TiRhPtCu [Pmmm, #47]; HISS; mean atomic volume 14 Å³ per atom
CuCo2Sn2 [Pmma], +1.6% biaxial strain in the (100) plane; PBEsol; mean atomic volume 15 Å³ per atom
In$_3$Ga$_4$AlAs$_8$ [Pm, #6], ε$_{biax}$ = +2% in the (010) plane, all other strains zero; PET-OMat-S (machine-learned potential); strain energy 8.241 meV/atom; half-trace of the in-plane stress tensor (compression negative) 2.428 GPa
La$_2$O$_3$ [Pnma, #62]; r2SCAN; theoretical minimum direct energy gap 3.165 eV; vs observed: La2O3 (C-form, Ia-3): optical gap = 5.6 eV (film, onset of strong absorption, UV absorption edge)